Calculated properties

Crystal  Symmetry  Case  Theory  Remark  Result
In6TeSe2S3  #8  free-standing 2D crystal, 2 ML  r²SCAN+D3(BJ)  doubtful  electron affinity χ 4.79 eV
TaWN2  #25  neutral tantalum vacancy (V_Ta), 32-atom host supercell, chemical potentials taken from the elemental phases  GGA-PBEsol  -  defect formation enthalpy ΔHf 0.16 eV
ErRuNiSi2  #119  (100)-oriented surface, d_slab = 4.0 Å  GGA-PBE  -  density of states within about 0.2 eV of the Fermi energy 1.503 states/eV per atom; spin polarization P close to the Fermi level -59.27 %; highest spin magnetic moment among all atomic sites 2.501 Bohr magnetons
ordered Sn0.5Si0.5O2  #4  -  HSE06@PBE  -  computed width of the largest electronic gap close to EF 4.195 eV; computed electronic gap between occupied and empty levels 4.195 eV
Y2AlSnSi2  #12  -  WC  -  density of states within about 0.2 eV of the Fermi energy 0.383 states/eV per atom
Co5Ni  #10  (001)-oriented surface, d_slab = 12.0 Å  DFT-LDA  -  workfunction 5.16 eV
AlBAs2  #160  (11-20)-oriented surface, d_slab = 7.4 Å  GGA-PBE  -  mean distance to the closest neighbouring atom 2.165 Å; film thickness measured between the outermost atomic centers 6.585 Å; minimum distance between any two atoms 2.061 Å
TiGeO4  #31  -  MACE-MPA-0 (machine-learned potential)  -  formation energy from the elements -2.48 eV atom⁻¹
GdNiSi  #129  (100)-oriented surface, d_slab = 8.0 Å  GGA-PBEsol  -  net magnetization 2.43 Bohr magnetons per atom
niobium arsenide  #109  (110)-oriented surface, d_slab = 4.9 Å  GGA-PBE  -  workfunction 4.62 eV
TiWGe  #189  (10-10)-oriented surface, d_slab = 12.1 Å  GGA-PBEsol  -  workfunction 4.38 eV
ordered TlGaTe1.5Se0.5  #42  -  GGA-PBEsol  -  volume 28.6 Å³ per atom
ordered Si2.5Ge0.5N4  #6  neutral nitrogen vacancy (V_N) (site 7 of 8), 42-atom host supercell, chemical potentials taken from the elemental phases  GGA-PBEsol  doubtful: it includes the strain energy of another functional's geometry  defect formation enthalpy ΔHf 5.75 eV
MnCoAl2  -  thin film exposing the (110) face, around 8 angstroms thick, outermost aluminum swapped out for indium  GGA-PBEsol  -  mean distance to the closest neighbouring atom 2.467 Å; vertical distance between the top and bottom atoms 7.063 Å; shortest interatomic distance between a substituted site and the remainder of the film 2.541 Å
CuPt-ordered In2SbAs  R3m  (11-20) surface, 4.5 Å film  GGA-PBE  -  mean distance to the closest neighbouring atom 2.686 Å; film thickness measured between the outermost atomic centers 3.135 Å; minimum distance between any two atoms 2.632 Å
LuOs3B2  P6/mmm  Pt substituting for Os, 1 in 18  GGA-PBEsol  -  density of states within about 0.4 eV of the Fermi energy 0.531 states/eV per atom